AlGa4N2As3 in R3m, no. 160 by DFT (PBEsol) => ΔEf -0.19 eV atom⁻¹
MgCd2Se3 in Cc by DFT (PBEsol) => ΔEf -0.78 eV atom⁻¹
ZrTi2Ru3 in P4/mmm by OFR2 (remark: doubtful: it includes the strain energy of another functional's geometry) => ΔEf -0.71 eV atom⁻¹
In6P2As3Sb in P-4m2, no. 115 by DFT (r2SCAN) => ΔEf -0.34 eV atom⁻¹